{"compound": "a-HfO2 slab with 6.7 surface OH per nm²", "system": "reaction [C6H5N]H* + Y(MeCp)3 → [C6H5N]Y(MeCp)2* + MeCpH (Y(MeCp)3 = tris(methylcyclopentadienyl)yttrium) at a full inhibitor layer of aniline (bound by aniline + OH* → C6H6N* + H2O; 4.2 per nm²), at a gas pressure of 10 Pa, in a 1.19 nm² simulation cell", "method": "transition-state theory on r2SCAN+rVV10", "remark": "not checked against measurements; from a constrained structure, not a true saddle; one patch of a glass that a learned potential made; the final products' energy is unknown; with estimated vibrations", "log10 of the net rate per site in s⁻¹ at 150 °C, for this reaction in the absence of competing ones": -37.7, "log10 of the net rate per site in s⁻¹ at 250 °C, for this reaction in the absence of competing ones": -31.1, "log10 of the net rate per site in s⁻¹ at 350 °C, for this reaction in the absence of competing ones": -26.6}
{"compound": "TiN(100) (clean surface)", "system": "reaction 2 C2H5S* → C4H10S* + S* at a full inhibitor layer of ethanethiol (bound by EtSH → C2H5S* + ½ H2; 5.0 per nm²), supercell area of 1.78 nm²", "method": "transition-state theory on optB88-vdW//r2SCAN+rVV10", "remark": "r2SCAN+rVV10 missed its lab check on layers' densities and losses; other bonds change too; the loss may only thin the layer; the product can fall back, so it assumes a further step that takes 1 s; the products may lie far above their lowest places; with estimated vibrations", "log10 of the net rate per site in s⁻¹ at 150 °C, for this reaction in the absence of competing ones": -2.8, "log10 of the net rate per site in s⁻¹ at 250 °C, for this reaction in the absence of competing ones": -1.0, "log10 of the net rate per site in s⁻¹ at 350 °C, for this reaction in the absence of competing ones": -0.9, "log10 of the net rate per site in s⁻¹ at 450 °C, for this reaction in the absence of competing ones": -0.8}
{"compound": "a-Si3N4 with 4.3 NH2/nm² and 4.3 NH/nm²", "system": "reaction Si(NCO)4 → SiC4N4O4* (in which the surface's Si-N bond parts), at a gas pressure of 10 Pa, in a 1.16 nm² simulation cell", "method": "transition-state theory on optB88-vdW//r2SCAN+rVV10", "remark": "r2SCAN+rVV10 missed its lab check on sticking probabilities; its edge-sharing tetrahedra may be unusually reactive; one patch of a glass that a learned potential made; the adsorbed and transition states count from slightly different forms of the surface; the product can fall back, so it assumes a further step that takes 1 s; the reference surface relaxed to a lower form; the slab has a lower form; the surface rearranged as it relaxed; with estimated vibrations", "log10 of the net rate per site in s⁻¹ at 150 °C, for this reaction in the absence of competing ones": -1.6, "log10 of the net rate per site in s⁻¹ at 250 °C, for this reaction in the absence of competing ones": -2.1, "log10 of the net rate per site in s⁻¹ at 350 °C, for this reaction in the absence of competing ones": -2.6, "log10 of the net rate per site in s⁻¹ at 450 °C, for this reaction in the absence of competing ones": -4.2}
{"compound": "wz-CoO(0001) with 5.7 bridging OH nm⁻², as a model of the native oxide on cobalt", "system": "reaction EtOH → OEt* + H* (by O-H scission; EtOH = ethanol), at a gas pressure of 10 Pa, in a 1.40 nm² simulation cell", "method": "transition-state theory on HSE06-D3(BJ)//r2SCAN+rVV10", "remark": "r2SCAN+rVV10 missed its lab check on sticking probabilities; includes a rearrangement of the surface; no saddle was found; the product can fall back, so it assumes a further step that takes 1 s", "log10 of the net rate per site in s⁻¹ at 150 °C, for this reaction in the absence of competing ones": 1.4, "log10 of the net rate per site in s⁻¹ at 250 °C, for this reaction in the absence of competing ones": -1.4, "log10 of the net rate per site in s⁻¹ at 350 °C, for this reaction in the absence of competing ones": -3.3, "log10 of the net rate per site in s⁻¹ at 450 °C, for this reaction in the absence of competing ones": -4.7}
{"compound": "pristine Cu(111)", "system": "reaction Ru(EtCp)2 → C14H17Ru* + H* (by C-H scission; Ru(EtCp)2 = bis(ethylcyclopentadienyl)ruthenium) at a full inhibitor layer of thiophene (bound by thiophene → C4H3S* + ½ H2; 4.7 per nm²), at a gas pressure of 10 Pa, in a 1.48 nm² simulation cell", "method": "transition-state theory on r2SCAN+rVV10", "remark": "not checked against measurements; a higher saddle may lie on the way; an unconfirmed saddle; assumes that the H is carried off; the inhibitors move aside, over an unknown barrier; with estimated vibrations", "log10 of the net rate per site in s⁻¹ at 150 °C, for this reaction in the absence of competing ones": -23.9, "log10 of the net rate per site in s⁻¹ at 250 °C, for this reaction in the absence of competing ones": -19.4, "log10 of the net rate per site in s⁻¹ at 350 °C, for this reaction in the absence of competing ones": -16.4}
{"compound": "amorphous WO3 with 4.1 OH per nm² (a model of tungsten's native oxide)", "system": "reaction Si(nPr)(OMe)3 → Si(nPr)(OMe)2* + OMe* (Si(nPr)(OMe)3 = trimethoxy(propyl)silane), 1.46 nm² cell, gas at 10 Pa", "method": "transition-state theory on optB88-vdW//r2SCAN+rVV10", "remark": "r2SCAN+rVV10 missed its lab check on sticking probabilities; a higher saddle may lie on the way; an unconfirmed saddle; from a constrained structure, not a true saddle; one patch of a glass that a learned potential made; the product can fall back, so it assumes a further step that takes 1 s; with estimated vibrations", "log10 of the net rate per site in s⁻¹ at 150 °C, for this reaction in the absence of competing ones": -2.1, "log10 of the net rate per site in s⁻¹ at 250 °C, for this reaction in the absence of competing ones": -4.9, "log10 of the net rate per site in s⁻¹ at 350 °C, for this reaction in the absence of competing ones": -7.1, "log10 of the net rate per site in s⁻¹ at 450 °C, for this reaction in the absence of competing ones": -8.6}
{"compound": "bare W(110)", "system": "reaction [C3H2N2]H* + Hf(NMe2)4 → [C3H2N2]Hf(NMe2)3* + HNMe2 (Hf(NMe2)4 = tetrakis(dimethylamido)hafnium) at a full inhibitor layer of imidazole (bound by imidazole → C3H3N2* + ½ H2; 6.1 per nm²), less one molecule per cell,, 1.48 nm² cell, gas at 10 Pa", "method": "transition-state theory on r2SCAN+rVV10", "remark": "not checked against measurements; with estimated vibrations", "log10 of the net rate per site in s⁻¹ at 150 °C, for this reaction in the absence of competing ones": -7.2, "log10 of the net rate per site in s⁻¹ at 250 °C, for this reaction in the absence of competing ones": -7.1, "log10 of the net rate per site in s⁻¹ at 350 °C, for this reaction in the absence of competing ones": -7.0}
{"compound": "pristine Ru(0001)", "system": "reaction RuO4 → RuO3* + O* at a full inhibitor layer of (dimethylamino)dimethyl(octyl)silane (bound by SiMe2(nOct)(NMe2) → SiC12H28N* + ½ H2; 1.9 per nm²), at a gas pressure of 10 Pa, in a 1.57 nm² simulation cell", "method": "transition-state theory on r2SCAN+rVV10", "remark": "not checked against measurements; an unconfirmed saddle; the adsorbed precursor is ionized, so this holds only at about one per cell; with estimated vibrations", "log10 of the net rate per site in s⁻¹ at 150 °C, for this reaction in the absence of competing ones": 4.3, "log10 of the net rate per site in s⁻¹ at 250 °C, for this reaction in the absence of competing ones": 4.3, "log10 of the net rate per site in s⁻¹ at 350 °C, for this reaction in the absence of competing ones": 4.2}
{"compound": "clean Ge(100)-p(2×2) with buckled dimers", "system": "reaction Ge2H6 → GeH3* + GeH3*, at a gas pressure of 10 Pa, in a 1.28 nm² simulation cell", "method": "transition-state theory on r2SCAN+rVV10", "remark": "this method missed its lab check on sticking probabilities; a lower path may exist; an approximate top, which may be no true saddle", "log10 of the net rate per site in s⁻¹ at 150 °C, for this reaction in the absence of competing ones": 0.2, "log10 of the net rate per site in s⁻¹ at 250 °C, for this reaction in the absence of competing ones": 0.2, "log10 of the net rate per site in s⁻¹ at 350 °C, for this reaction in the absence of competing ones": 0.2, "log10 of the net rate per site in s⁻¹ at 450 °C, for this reaction in the absence of competing ones": 0.3}
{"compound": "pristine Co(0001)", "system": "reaction Ru(tmm)(CO)3 → Ru(tmm)(CO)2* + CO* (Ru(tmm)(CO)3 = tricarbonyl(trimethylenemethane)ruthenium) at a full inhibitor layer of (dimethylamino)trimethylsilane (bound by SiMe3(NMe2) → SiC5H14N* + ½ H2; 2.0 per nm²), at a gas pressure of 10 Pa, in a 1.47 nm² simulation cell", "method": "transition-state theory on rev-vdW-DF2//r2SCAN+rVV10", "remark": "not checked against measurements; from a constrained structure, not a true saddle; the inhibitors move aside, over an unknown barrier; the product can fall back, so it assumes a further step that takes 1 s; the top may be a constrained point on the way into the layer; with estimated vibrations", "log10 of the net rate per site in s⁻¹ at 150 °C, for this reaction in the absence of competing ones": 1.2, "log10 of the net rate per site in s⁻¹ at 250 °C, for this reaction in the absence of competing ones": 0.8, "log10 of the net rate per site in s⁻¹ at 350 °C, for this reaction in the absence of competing ones": 0.4}
{"compound": "a-Ta2O5 slab with 4.7 surface OH per nm²", "system": "reaction MoCp2H2 → MoH(C5H5)2* + H* (MoCp2H2 = bis(cyclopentadienyl)dihydridomolybdenum), at a gas pressure of 10 Pa, in a 1.27 nm² simulation cell", "method": "transition-state theory on rev-vdW-DF2//r2SCAN+rVV10", "remark": "this method missed its lab check on sticking probabilities; one patch of a glass that a learned potential made; the product can fall back, so it assumes a further step that takes 1 s; the slab has a lower form; with estimated vibrations", "log10 of the net rate per site in s⁻¹ at 150 °C, for this reaction in the absence of competing ones": -12.3, "log10 of the net rate per site in s⁻¹ at 250 °C, for this reaction in the absence of competing ones": -12.7, "log10 of the net rate per site in s⁻¹ at 350 °C, for this reaction in the absence of competing ones": -12.9, "log10 of the net rate per site in s⁻¹ at 450 °C, for this reaction in the absence of competing ones": -13.0}
{"compound": "a-SiO2 slab with 4.1 surface OH per nm²", "system": "reaction Mo(MeCp)(CO)2(NO) → Mo(MeCp)(CO)(NO)* + CO (Mo(MeCp)(CO)2(NO) = dicarbonyl(methylcyclopentadienyl)(nitrosyl)molybdenum) at a full inhibitor layer of bis(dimethylamino)dimethylsilane (bound by SiMe2(NMe2)2 + H* → SiC4H12N* + C2H7N; 2.1 per nm²), at a gas pressure of 10 Pa, in a 1.45 nm² simulation cell", "method": "transition-state theory on r2SCAN+rVV10", "remark": "not checked against measurements; an unconfirmed saddle; one patch of a glass that a learned potential made; the separated products may be too high; the slab has a lower form; with estimated vibrations", "log10 of the net rate per site in s⁻¹ at 150 °C, for this reaction in the absence of competing ones": -19.0, "log10 of the net rate per site in s⁻¹ at 250 °C, for this reaction in the absence of competing ones": -15.8, "log10 of the net rate per site in s⁻¹ at 350 °C, for this reaction in the absence of competing ones": -13.6}